FeCo7 (space group Pmmm) was studied in GGA-PBEsol, where its DOS near EF (about ±0.2 eV) equals 1.048 states/eV per atom, its spin polarization P close to the Fermi level equals -67.14 %, its maximum atom-resolved spin moment equals 2.469 Bohr magnetons and its ΔE relative to Fm-3m equals 4.87 meV per atom.

KTiTe2 (space group R3m) was studied in GGA-PBEsol, where its DOS near EF (about ±0.2 eV) equals 0.479 states/eV per atom, its mean Fermi velocity ⟨vF⟩ equals 1.675 10⁵ m/s, its spin polarization P close to the Fermi level equals 55.02 %, its Hill-averaged shear modulus GH equals 19.91 GPa, its E_VRH equals 49.88 GPa and its C11 equals 53.50 GPa.

CaLaSe2 (space group P4/mmm) (+1.5% biaxial strain in the (001) plane) was studied in v2-sregTM, where its DOS near EF (about ±0.2 eV) equals 0.370 states/eV per atom and its mean Fermi velocity ⟨vF⟩ equals 6.677 10⁵ m/s.

MnCoTiSi2 (space group I-4m2) was studied in optB86b-vdW+SOC, where its DOS near EF (about ±0.2 eV) equals 0.987 states/eV per atom, its maximum atom-resolved spin moment equals 1.817 Bohr magnetons and its maximum on-site orbital magnetic moment (absolute value) equals 0.023 Bohr magnetons.

Within MS-PBEl, Y2ScIrAl3Sn2 (space group Amm2) (on the lattice of Y2ScIrGa3Sn2) is found to have a DOS near EF (about ±0.2 eV) of 0.280 states/eV per atom.

Within r2SCAN+SOC, LaCuZnGe2 (space group I-4m2) (on the lattice of SrCuZnGe2) is found to have a DOS near EF (about ±0.2 eV) of 0.425 states/eV per atom.

Cu3Sn (space group P63/mmc) (+2.4% biaxial strain in the (11-20) plane) was studied in WC, where its DOS near EF (about ±0.2 eV) equals 0.286 states/eV per atom.

ScCu2Al3 (space group P6/mmm) was studied in r²SCAN, where its DOS near EF (about ±0.2 eV) equals 0.263 states/eV per atom.